Computed values

a N3≡Ga• dangling bond near the SiO2/GaN(1-100) interface (GaN side of interface 2, d = 0.7 Å) was studied in HISS (remark: one site in one model; shallow levels aren't counted), where its stable charge state at the VBM of GaN equals 1 e and its stable defect charge state at EF = EC of GaN equals 0.00 e.